Relaxed structures from a DFT study of Cd on Si's site at the Frank partial of interstitial type in Si (Fd-3m)

They can include metastable forms and reference structures, such as a clean host or a free molecule. Learned potentials proposed many of the starting structures, and made any amorphous part.

The defect in the dipole's cell (CdSi623), relaxed in r2SCAN:
624
Lattice="20.0514 -20.3168 -0.0005 20.2121 20.3168 -0.0013 0 0 15.3992" pbc="T T T"
Si 25.352 -12.408 0.015
Si 25.367 -10.068 0.047
Si 18.648 -9.762 0.018
Si 14.12 -9.159 0.007
Si 20.898 -9.015 0.034
Si 14.141 -6.768 0.043
Si 27.845 2.908 0.042
Si 25.565 6.803 0.035
Si 18.799 9.018 0.034
Si 25.58 9.194 0.001
Si 21.046 9.773 0.014
Si 14.333 12.393 0.022
Si 27.652 -9.55 0.086
Si 27.654 -7.175 0.091
Si 20.927 -6.662 0.067
Si 29.932 -6.655 0.073
Si 23.206 -5.977 0.082
Si 16.377 -5.897 0.064
Si 29.95 -4.296 0.092
Si 23.263 -3.597 0.114
Si 16.395 -3.517 0.111
Si 25.549 -2.885 0.132
Si 11.805 -2.811 0.119
Si 18.676 -2.738 0.116
Si 25.44 -0.444 0.143
Si 21.051 2.75 0.113
Si 23.329 3.535 0.102
Si 16.459 3.599 0.129
Si 23.335 5.917 0.056
Si 16.499 5.975 0.091
Si 9.778 6.549 0.123
Si 18.777 6.667 0.069
Si 12.044 7.126 0.108
Si 12.042 9.504 0.088
Si 14.322 10.048 0.053
Si 18.734 -0.365 0.182
Si 21.016 0.377 0.175
Si 27.592 0.471 0.212
Si 14.171 2.888 0.159
Si 9.757 4.155 0.171
Si 14.183 0.468 0.272
Si 11.919 -0.298 0.424
Si 8.291 -1.337 1.474
Si 6.003 -1.135 1.602
Si 31.193 1.308 1.587
Si 5.945 1.125 1.659
Si 33.517 1.137 1.698
Si 3.834 1.953 1.748
Si 22.067 18.351 1.742
Si 19.724 -19.149 1.765
Si 6.383 -4.76 1.844
Si 8.503 -3.63 1.842
Si 35.728 -1.933 1.799
Si 33.583 -1.121 1.767
Si 37.787 1.976 1.755
Si 31.147 3.647 1.848
Si 22.121 16.01 1.841
Si 19.917 19.157 1.768
Si 24.112 -16.066 1.874
Si 17.549 -15.999 1.851
Si 19.745 -15.209 1.864
Si 26.439 -13.261 1.94
Si 13.07 -13.205 1.876
Si 19.747 -12.878 1.902
Si 15.258 -12.231 1.895
Si 21.981 -12.155 1.919
Si 15.275 -9.872 1.929
Si 10.813 -9.562 1.895
Si 17.505 -9.017 1.946
Si 10.859 -7.185 1.89
Si 33.316 -4.737 1.905
Si 35.605 -4.245 1.88
Si 6.358 4.733 1.898
Si 33.281 4.781 1.852
Si 28.845 7.233 1.89
Si 22.196 9.035 1.941
Si 28.888 9.61 1.892
Si 24.422 9.9 1.922
Si 17.702 12.152 1.92
Si 24.429 12.256 1.888
Si 19.935 12.885 1.898
Si 26.612 13.233 1.868
Si 13.244 13.25 1.947
Si 19.927 15.216 1.861
Si 28.74 -10.458 2.018
Si 22.005 -9.822 1.955
Si 24.279 -9.205 1.974
Si 31.001 -7.529 2.022
Si 24.304 -6.847 2
Si 17.529 -6.654 1.984
Si 26.579 -6.247 2.016
Si 12.984 -6.027 1.971
Si 19.795 -5.879 1.997
Si 26.669 -3.856 2.028
Si 12.975 -3.592 2.033
Si 19.837 -3.514 2.035
Si 22.132 -2.785 2.045
Si 15.239 -2.736 2.043
Cd 28.699 -0.905 2.001
Si 24.502 2.752 2.031
Si 19.896 3.528 2.034
Si 26.754 3.631 2.021
Si 19.922 5.893 1.997
Si 26.727 6.067 1.967
Si 13.111 6.195 2.038
Si 22.183 6.673 1.977
Si 15.39 6.82 2.013
Si 8.693 7.482 2.033
Si 15.41 9.184 1.98
Si 17.684 9.816 1.956
Si 10.958 10.416 2.018
Si 28.994 -3.403 2.052
Si 22.186 -0.408 2.109
Si 17.588 0.42 2.111
Si 24.478 0.351 2.135
Si 17.606 2.796 2.056
Si 10.793 3.149 2.131
Si 13.074 3.79 2.074
Si 15.317 -0.342 2.169
Si 10.877 0.714 2.425
Si 8.822 -0.068 3.337
Si 5.021 -1.923 3.549
Si 30.655 0.21 3.612
Si 7.146 1.594 3.579
Si 34.616 1.944 3.58
Si 20.741 -18.345 3.692
Si 32.342 -1.564 3.694
Si 2.864 -1.158 3.656
Si 36.806 -1.144 3.686
Si 2.829 1.154 3.671
Si 36.774 1.17 3.664
Si 18.897 18.354 3.692
Si 20.823 -16.004 3.783
Si 23.041 -15.269 3.801
Si 16.455 -15.226 3.779
Si 23.073 -12.956 3.841
Si 16.428 -12.903 3.816
Si 18.643 -12.097 3.83
Si 11.962 -10.212 3.823
Si 9.71 -6.532 3.805
Si 5.176 -4.21 3.759
Si 9.728 -4.143 3.79
Si 32.235 -3.886 3.84
Si 7.442 3.877 3.82
Si 30.002 4.235 3.814
Si 34.494 4.237 3.768
Si 29.999 6.609 3.815
Si 32.134 7.745 3.808
Si 25.581 9.196 3.85
Si 27.742 10.264 3.819
Si 21.048 12.114 3.826
Si 27.785 12.627 3.797
Si 23.259 12.927 3.808
Si 16.609 12.956 3.841
Si 23.22 15.248 3.77
Si 16.632 15.271 3.803
Si 18.847 16.011 3.781
Si 25.354 -12.404 3.866
Si 25.37 -10.063 3.899
Si 18.655 -9.754 3.867
Si 27.654 -9.542 3.94
Si 14.125 -9.154 3.857
Si 20.906 -9.006 3.883
Si 27.654 -7.163 3.948
Si 14.143 -6.764 3.892
Si 20.943 -6.651 3.917
Si 23.228 -5.965 3.929
Si 16.38 -5.894 3.912
Si 23.337 3.535 3.944
Si 23.338 5.917 3.904
Si 16.499 5.975 3.94
Si 18.778 6.668 3.918
Si 25.566 6.806 3.886
Si 18.799 9.019 3.883
Si 12.041 9.505 3.943
Si 21.046 9.773 3.863
Si 14.321 10.048 3.903
Si 14.333 12.393 3.87
Si 29.928 -6.627 3.983
Si 29.945 -4.257 4.018
Si 23.302 -3.581 3.955
Si 16.398 -3.515 3.959
Si 25.619 -2.901 3.96
Si 11.804 -2.811 3.968
Si 18.681 -2.736 3.962
Si 25.8 -0.472 4.007
Si 18.741 -0.365 4.024
Si 21.026 0.378 4.013
Si 21.058 2.751 3.959
Si 14.171 2.888 4.008
Si 27.961 2.93 3.986
Si 16.458 3.6 3.977
Si 9.756 4.156 4.021
Si 9.777 6.551 3.974
Si 12.043 7.127 3.96
Si 14.182 0.468 4.121
Si 11.917 -0.297 4.274
Si 28.207 0.469 4.337
Si 8.288 -1.336 5.324
Si 6 -1.134 5.452
Si 33.686 -1.116 5.544
Si 5.942 1.126 5.508
Si 33.724 1.148 5.518
Si 31.462 1.447 5.471
Si 19.725 -19.147 5.612
Si 35.803 -1.949 5.606
Si 3.83 1.953 5.597
Si 37.788 1.981 5.6
Si 22.066 18.353 5.589
Si 19.915 19.159 5.611
Si 24.112 -16.065 5.723
Si 17.551 -15.994 5.698
Si 19.748 -15.204 5.712
Si 13.093 -13.178 5.733
Si 15.275 -12.215 5.748
Si 10.813 -9.56 5.748
Si 10.859 -7.183 5.741
Si 6.382 -4.759 5.693
Si 35.62 -4.253 5.73
Si 8.502 -3.63 5.692
Si 31.208 3.733 5.734
Si 6.357 4.733 5.748
Si 33.33 4.818 5.715
Si 28.843 7.242 5.75
Si 28.888 9.616 5.747
Si 24.428 12.257 5.737
Si 19.935 12.885 5.746
Si 26.612 13.234 5.717
Si 19.928 15.217 5.708
Si 22.121 16.013 5.688
Si 26.44 -13.26 5.79
Si 19.753 -12.872 5.751
Si 21.988 -12.146 5.768
Si 15.283 -9.86 5.78
Si 22.015 -9.809 5.805
Si 24.292 -9.185 5.825
Si 17.512 -9.009 5.796
Si 17.535 -6.647 5.832
Si 12.985 -6.026 5.821
Si 19.8 -5.874 5.844
Si 33.328 -4.738 5.761
Si 19.922 5.892 5.844
Si 26.722 6.084 5.821
Si 22.183 6.672 5.824
Si 22.197 9.035 5.79
Si 15.41 9.184 5.829
Si 17.684 9.817 5.805
Si 24.422 9.901 5.771
Si 17.702 12.153 5.768
Si 13.25 13.249 5.797
Si 28.741 -10.455 5.87
Si 31.008 -7.536 5.89
Si 24.322 -6.819 5.855
Si 26.604 -6.21 5.877
Si 26.655 -3.798 5.908
Si 12.975 -3.591 5.882
Si 19.847 -3.509 5.877
Si 22.147 -2.783 5.881
Si 15.239 -2.737 5.89
Si 22.235 -0.406 5.905
Si 24.556 0.35 5.919
Si 17.608 2.796 5.901
Si 24.509 2.755 5.867
Si 19.897 3.528 5.878
Si 26.745 3.656 5.886
Si 13.072 3.791 5.923
Si 13.11 6.196 5.888
Si 15.389 6.82 5.861
Si 8.693 7.484 5.884
Si 10.961 10.411 5.878
Si 28.929 -3.157 5.959
Si 15.318 -0.343 6.015
Si 17.59 0.419 5.953
Si 10.791 3.149 5.981
Si 10.871 0.713 6.275
Si 28.885 -0.698 6.353
Si 8.816 -0.067 7.188
Si 30.903 0.1 7.277
Si 5.018 -1.921 7.399
Si 7.138 1.594 7.431
Si 20.739 -18.344 7.544
Si 32.554 -1.58 7.501
Si 2.86 -1.157 7.506
Si 36.813 -1.145 7.532
Si 2.827 1.155 7.522
Si 36.815 1.169 7.532
Si 34.671 1.95 7.463
Si 18.903 18.354 7.541
Si 20.823 -16.002 7.633
Si 16.472 -15.221 7.635
Si 5.176 -4.209 7.609
Si 9.727 -4.142 7.64
Si 34.519 4.242 7.631
Si 27.783 12.63 7.649
Si 23.219 15.251 7.618
Si 18.854 16.011 7.632
Si 23.042 -15.266 7.651
Si 23.077 -12.952 7.691
Si 16.436 -12.899 7.669
Si 25.357 -12.397 7.715
Si 18.648 -12.095 7.681
Si 11.96 -10.217 7.675
Si 25.376 -10.054 7.749
Si 18.656 -9.754 7.718
Si 14.123 -9.156 7.707
Si 20.905 -9.008 7.733
Si 14.143 -6.765 7.742
Si 9.709 -6.53 7.656
Si 32.252 -3.872 7.683
Si 7.44 3.876 7.67
Si 29.965 4.206 7.669
Si 23.336 5.914 7.749
Si 29.986 6.59 7.67
Si 25.561 6.812 7.739
Si 32.128 7.737 7.66
Si 18.799 9.019 7.731
Si 25.578 9.201 7.702
Si 21.045 9.775 7.71
Si 27.739 10.268 7.671
Si 21.048 12.115 7.674
Si 14.336 12.392 7.72
Si 23.257 12.931 7.656
Si 16.613 12.954 7.693
Si 16.64 15.269 7.656
Si 27.661 -9.53 7.79
Si 27.661 -7.147 7.802
Si 20.934 -6.656 7.768
Si 29.925 -6.569 7.814
Si 23.215 -5.97 7.782
Si 16.38 -5.895 7.761
Si 23.266 -3.592 7.815
Si 16.399 -3.515 7.805
Si 25.553 -2.885 7.837
Si 11.803 -2.812 7.817
Si 18.684 -2.737 7.805
Si 21.05 0.376 7.832
Si 21.057 2.75 7.802
Si 27.905 2.852 7.818
Si 23.334 3.528 7.787
Si 16.457 3.599 7.822
Si 16.498 5.974 7.787
Si 9.777 6.55 7.824
Si 18.776 6.668 7.764
Si 12.044 7.125 7.813
Si 12.043 9.503 7.797
Si 14.323 10.047 7.754
Si 29.943 -4.167 7.86
Si 25.556 -0.459 7.94
Si 18.754 -0.366 7.854
Si 14.17 2.885 7.854
Si 9.755 4.155 7.872
Si 14.178 0.466 7.964
Si 11.915 -0.299 8.12
Si 27.8 0.324 8.147
Si 8.282 -1.335 9.175
Si 31.401 1.37 9.246
Si 5.993 -1.135 9.305
Si 33.744 -1.108 9.427
Si 5.935 1.126 9.362
Si 33.684 1.154 9.36
Si 22.066 18.352 9.442
Si 19.738 -19.148 9.473
Si 6.38 -4.756 9.544
Si 8.501 -3.628 9.542
Si 35.846 -1.948 9.474
Si 3.821 1.952 9.453
Si 37.807 1.98 9.47
Si 22.124 16.011 9.54
Si 19.916 19.158 9.466
Si 24.11 -16.066 9.574
Si 17.56 -15.994 9.555
Si 19.754 -15.204 9.566
Si 26.44 -13.258 9.64
Si 13.085 -13.196 9.58
Si 19.755 -12.872 9.603
Si 15.268 -12.225 9.597
Si 21.989 -12.146 9.619
Si 15.278 -9.868 9.629
Si 10.811 -9.562 9.597
Si 17.507 -9.015 9.646
Si 10.859 -7.184 9.59
Si 33.329 -4.737 9.607
Si 35.623 -4.249 9.58
Si 31.193 3.672 9.561
Si 6.356 4.734 9.598
Si 33.311 4.795 9.561
Si 28.835 7.238 9.599
Si 22.193 9.037 9.636
Si 28.886 9.613 9.596
Si 24.414 9.911 9.617
Si 17.706 12.15 9.619
Si 24.424 12.265 9.585
Si 19.937 12.884 9.597
Si 26.61 13.238 9.568
Si 13.253 13.252 9.645
Si 19.932 15.216 9.56
Si 28.742 -10.451 9.719
Si 22.014 -9.811 9.656
Si 24.29 -9.186 9.675
Si 31.003 -7.502 9.726
Si 24.314 -6.822 9.706
Si 17.527 -6.654 9.682
Si 26.595 -6.207 9.728
Si 12.984 -6.027 9.67
Si 19.79 -5.881 9.695
Si 12.975 -3.592 9.73
Si 19.825 -3.518 9.731
Si 22.113 -2.788 9.74
Si 15.239 -2.737 9.738
Si 17.603 2.795 9.747
Si 24.474 2.755 9.727
Si 19.889 3.528 9.721
Si 26.728 3.63 9.725
Si 19.918 5.893 9.69
Si 26.716 6.069 9.665
Si 13.114 6.188 9.736
Si 22.177 6.674 9.668
Si 15.392 6.817 9.711
Si 8.694 7.486 9.733
Si 15.414 9.181 9.678
Si 17.687 9.814 9.655
Si 10.958 10.432 9.719
Si 26.632 -3.797 9.758
Si 28.909 -3.153 9.817
Si 22.137 -0.41 9.789
Si 17.586 0.419 9.786
Si 24.4 0.356 9.825
Si 10.793 3.147 9.83
Si 13.075 3.785 9.772
Si 15.317 -0.343 9.855
Si 28.823 -0.708 10.115
Si 10.877 0.711 10.124
Si 8.821 -0.068 11.035
Si 30.849 0.079 11.087
Si 5.011 -1.921 11.254
Si 32.523 -1.586 11.331
Si 7.144 1.594 11.277
Si 34.639 1.941 11.312
Si 20.732 -18.347 11.412
Si 2.851 -1.159 11.364
Si 36.829 -1.143 11.403
Si 2.821 1.154 11.382
Si 36.792 1.17 11.383
Si 18.914 18.354 11.405
Si 20.823 -16.004 11.488
Si 23.041 -15.268 11.503
Si 16.464 -15.227 11.484
Si 23.075 -12.954 11.542
Si 16.431 -12.905 11.518
Si 18.643 -12.099 11.531
Si 11.958 -10.224 11.522
Si 9.71 -6.53 11.504
Si 5.175 -4.209 11.461
Si 9.729 -4.142 11.489
Si 32.245 -3.879 11.527
Si 7.441 3.877 11.518
Si 29.96 4.182 11.499
Si 34.508 4.235 11.479
Si 29.987 6.573 11.509
Si 32.123 7.729 11.505
Si 25.572 9.209 11.542
Si 27.737 10.27 11.518
Si 21.048 12.114 11.527
Si 27.783 12.631 11.497
Si 23.258 12.929 11.51
Si 16.616 12.953 11.541
Si 23.218 15.25 11.473
Si 16.643 15.267 11.504
Si 18.856 16.011 11.482
Si 25.356 -12.4 11.565
Si 25.373 -10.057 11.598
Si 18.651 -9.759 11.567
Si 27.659 -9.532 11.639
Si 14.12 -9.16 11.556
Si 20.9 -9.012 11.583
Si 27.657 -7.149 11.649
Si 14.139 -6.769 11.592
Si 20.927 -6.661 11.618
Si 23.206 -5.975 11.633
Si 16.374 -5.899 11.611
Si 23.304 3.543 11.637
Si 23.323 5.924 11.598
Si 16.5 5.973 11.639
Si 18.778 6.666 11.617
Si 25.548 6.824 11.571
Si 18.8 9.018 11.583
Si 12.045 9.497 11.63
Si 21.046 9.772 11.562
Si 14.325 10.045 11.6
Si 14.34 12.389 11.567
Si 29.92 -6.569 11.663
Si 29.932 -4.165 11.713
Si 23.248 -3.598 11.664
Si 16.39 -3.52 11.658
Si 25.532 -2.889 11.686
Si 11.806 -2.811 11.667
Si 18.668 -2.74 11.66
Si 18.701 -0.368 11.71
Si 20.963 0.379 11.691
Si 21.032 2.752 11.652
Si 27.889 2.841 11.656
Si 14.173 2.885 11.706
Si 16.46 3.597 11.675
Si 9.757 4.153 11.72
Si 9.778 6.548 11.672
Si 12.046 7.12 11.653
Si 25.513 -0.462 11.78
Si 14.189 0.466 11.816
Si 27.772 0.306 11.938
Si 11.923 -0.298 11.971
Si 8.289 -1.337 13.022
Si 31.353 1.35 13.082
Si 6 -1.135 13.151
Si 5.946 1.125 13.21
Si 33.639 1.144 13.207
Si 19.704 -19.148 13.335
Si 35.813 -1.948 13.323
Si 33.701 -1.118 13.275
Si 3.834 1.952 13.299
Si 37.761 1.974 13.336
Si 22.055 18.353 13.304
Si 19.901 19.157 13.337
Si 24.112 -16.066 13.424
Si 17.548 -15.999 13.406
Si 19.745 -15.209 13.416
Si 13.079 -13.203 13.427
Si 15.262 -12.229 13.445
Si 10.81 -9.563 13.444
Si 10.859 -7.186 13.439
Si 6.382 -4.758 13.394
Si 33.333 -4.745 13.447
Si 35.622 -4.253 13.424
Si 8.503 -3.63 13.391
Si 31.182 3.658 13.399
Si 6.358 4.732 13.447
Si 33.301 4.787 13.408
Si 28.835 7.234 13.436
Si 28.886 9.61 13.44
Si 24.428 12.257 13.438
Si 19.935 12.885 13.45
Si 26.611 13.235 13.418
Si 19.928 15.217 13.414
Si 22.12 16.012 13.393
Si 26.439 -13.262 13.488
Si 19.748 -12.877 13.453
Si 21.984 -12.151 13.469
Si 15.275 -9.872 13.478
Si 22.009 -9.816 13.505
Si 24.284 -9.192 13.525
Si 17.503 -9.019 13.495
Si 31.012 -7.551 13.547
Si 17.523 -6.658 13.533
Si 12.983 -6.028 13.52
Si 19.784 -5.885 13.546
Si 26.693 3.673 13.531
Si 19.92 5.892 13.546
Si 26.702 6.093 13.49
Si 22.18 6.673 13.527
Si 22.195 9.035 13.491
Si 15.412 9.183 13.529
Si 17.685 9.816 13.507
Si 24.42 9.9 13.472
Si 17.702 12.153 13.472
Si 13.254 13.244 13.489
Si 28.741 -10.461 13.564
Si 24.309 -6.829 13.554
Si 26.589 -6.218 13.576
Si 26.621 -3.809 13.599
Si 12.975 -3.592 13.583
Si 19.82 -3.522 13.583
Si 22.105 -2.791 13.592
Si 15.238 -2.737 13.593
Si 22.083 -0.413 13.616
Si 24.317 0.36 13.632
Si 17.604 2.795 13.605
Si 24.451 2.761 13.562
Si 19.892 3.528 13.584
Si 13.075 3.789 13.622
Si 13.112 6.194 13.585
Si 15.392 6.819 13.562
Si 8.693 7.48 13.581
Si 10.963 10.401 13.553
Si 28.89 -3.159 13.67
Si 15.316 -0.343 13.719
Si 17.585 0.419 13.66
Si 10.794 3.148 13.679
Si 28.762 -0.689 13.934
Si 10.88 0.712 13.973
Si 8.823 -0.07 14.884
Si 30.785 0.06 14.933
Si 5.023 -1.923 15.1
Si 7.148 1.593 15.128
Si 20.743 -18.346 15.248
Si 32.47 -1.598 15.182
Si 2.866 -1.158 15.21
Si 2.831 1.154 15.223
Si 34.549 1.922 15.192
Si 20.822 -16.005 15.335
Si 16.45 -15.234 15.334
Si 5.176 -4.21 15.31
Si 9.728 -4.143 15.339
Si 36.767 -1.148 15.272
Si 36.724 1.166 15.25
Si 29.951 4.189 15.331
Si 34.49 4.223 15.329
Si 27.784 12.627 15.346
Si 23.22 15.248 15.321
Si 18.846 16.012 15.335
Si 18.869 18.357 15.267
Si 23.04 -15.27 15.351
Si 23.072 -12.958 15.39
Si 16.423 -12.911 15.367
Si 18.637 -12.104 15.381
Si 11.957 -10.221 15.37
Si 9.71 -6.532 15.354
Si 32.241 -3.901 15.362
Si 7.443 3.877 15.369
Si 29.986 6.577 15.351
Si 32.121 7.732 15.351
Si 27.74 10.264 15.367
Si 21.048 12.114 15.377
Si 23.259 12.927 15.359
Si 16.609 12.957 15.395
Si 16.632 15.273 15.359
